germanium(IV) sulfide in I-42d, #122 / optB88-vdW (remark: doubtful: it relaxed to a cell whose proportions differ from the given one's by over 8%) / compression modulus: 24 GPa [experiment: GeS2 (amorphous): bulk modulus 13.5 GPa]
Co2PtNi3 in P3m1, #156 / DFT (r2SCAN) / net spin moment: 1.0 μB/atom
SnGeS4 in P2221, #17, 2 + 2 superlattice / DFT-PBEsol / polycrystalline shear modulus in the Voigt-Reuss-Hill approximation: 10.76 GPa / Hill-averaged Young's modulus: 26.76 GPa / VRH Poisson's ratio: 0.244 / longitudinal wave velocity of the polycrystalline aggregate: 3.021 km s⁻¹ / polycrystalline shear wave velocity: 1.758 km s⁻¹ / elastic Debye temperature θD: 197.5 K
PtPdNiGa in Pmmm, #47 / DFT (LDA) / net spin moment: 0.1 μB/atom
MnCdSe2 in P-6m2, #187, 2 + 2 superlattice / TASK (remark: not the ground state) / highest spin magnetic moment among all atomic sites: 4.538 Bohr magnetons
InSb2Te4, 2D form / r2SCAN+D3(BJ) / cell parameter a: 4.289 angstrom / avg. NN distance rNN: 3.026 angstrom / vertical distance between the top and bottom atoms: 10.99 angstrom
LiIn2AsS2 in I-4m2 / DFT-PBEsol / mean atomic volume: 24 A^3/atom
Sb2SSe2, 2D form, two layers, parallel, Se over S / HSE03 / valence band maximum below the vacuum level: 5.5 eV